Calculated properties

With r2SCAN meta-GGA, we obtain for chalcopyrite BeCN$_2$ in I$\bar{4}$2d a volumetric mass density of 3.34 g/cm³, an energy above the lowest-energy combination of other phases of 130 meV per atom and a cohesive energy per atom of 5.71 eV atom⁻¹.

With r2SCAN+rVV10, we obtain for PbGe$_4$Si$_3$ in I$\bar{4}$2m a volumetric mass density of 5.21 g/cm³, an energy above the lowest-energy combination of other phases of 115 meV per atom and a cohesive energy per atom of 4.11 eV atom⁻¹.

Calculations on SrLaAlGeO6 in F-43m with r2SCAN meta-GGA yield a volumetric mass density of 6.40 g/cm³, an energy above the lowest-energy combination of other phases of 30 meV per atom and a cohesive energy per atom of 6.07 eV atom⁻¹.

Calculations on Ti$_2$In$_5$ in P4/mbm with r2SCAN meta-GGA yield a volumetric mass density of 7.37 g/cm³, an energy above the lowest-energy combination of other phases of -101 meV per atom, a cohesive energy per atom of 3.30 eV atom⁻¹ and a density of states at the Fermi level of 0.37 per eV per atom.

With GGA-PBEsol, we obtain for PbLuMn$_2$Te$_8$ in P4mm a volumetric mass density of 7.01 g/cm³, an energy above the lowest-energy combination of other phases of 114 meV per atom and a density of states at the Fermi level of 0.46 per eV per atom.

With optB86b-vdW, we obtain for WRe$_2$ in P6$_3$/mmc a volumetric mass density of 20.18 g/cm³, an energy above the lowest-energy combination of other phases of 168 meV per atom and a density of states at the Fermi level of 0.98 per eV per atom.

With r2SCAN+U+rVV10, we obtain for O1-NiO2 in P-3m1 a volumetric mass density of 5.21 g/cm³ and an energy above the lowest-energy combination of other phases of 156 meV per atom.

With r2SCAN+rVV10, we obtain for Bi$_4$PdTe$_3$ in R3m a volumetric mass density of 8.84 g/cm³, an energy above the lowest-energy combination of other phases of 90 meV per atom, a cohesive energy per atom of 2.93 eV atom⁻¹ and a density of states at the Fermi level of 0.028 per eV per atom.

Calculations on MnN in P63mc with r2SCAN meta-GGA yield a volumetric mass density of 5.20 g/cm³, an energy above the lowest-energy combination of other phases of 183 meV per atom, a cohesive energy per atom of 4.41 eV atom⁻¹ and a density of states at the Fermi level of 0.42 per eV per atom.

With r2SCAN meta-GGA, we obtain for LaNiBC in P4/nmm a volumetric mass density of 6.60 g/cm³, a cohesive energy per atom of 5.99 eV atom⁻¹ and a density of states at the Fermi level of 0.236 per eV per atom.

With r2SCAN meta-GGA, we obtain for BeSiO3 in Aem2 a volumetric mass density of 2.70 g/cm³, an energy above the lowest-energy combination of other phases of 26 meV per atom and a cohesive energy per atom of 6.39 eV atom⁻¹.

With r2SCAN meta-GGA, we obtain for V$_7$Fe$_{17}$Ga$_4$Al$_4$ in I4/mmm a volumetric mass density of 7.24 g/cm³, an energy above the lowest-energy combination of other phases of 34 meV per atom, a cohesive energy per atom of 4.49 eV atom⁻¹ and a density of states at the Fermi level of 0.38 per eV per atom.

With r2SCAN meta-GGA, we obtain for Ca$_2$PtO$_4$ in Pbam a volumetric mass density of 6.42 g/cm³, an energy above the lowest-energy combination of other phases of -7 meV per atom and a cohesive energy per atom of 5.24 eV atom⁻¹.

Calculations on NaCuGa$_2$Te$_4$ in I$\bar{4}$2m with r2SCAN meta-GGA yield a volumetric mass density of 5.01 g/cm³, an energy above the lowest-energy combination of other phases of 85 meV per atom and a cohesive energy per atom of 2.92 eV atom⁻¹.

With r2SCAN+rVV10, we obtain for SnF$_3$ in R$\bar{3}$c a volumetric mass density of 3.86 g/cm³, an energy above the lowest-energy combination of other phases of 193 meV per atom, a cohesive energy per atom of 3.98 eV atom⁻¹ and a density of states at the Fermi level of 0.17 per eV per atom.

Calculations on V$_5$PS$_3$ in Cm with r2SCAN meta-GGA yield a volumetric mass density of 4.93 g/cm³, an energy above the lowest-energy combination of other phases of 164 meV per atom, a cohesive energy per atom of 4.96 eV atom⁻¹ and a density of states at the Fermi level of 0.48 per eV per atom.